DFT results

r2SCAN gives orthorhombic PdCo3B2 (Fmm2, no. 42) a mean atomic volume of 9.5 Å³/atom.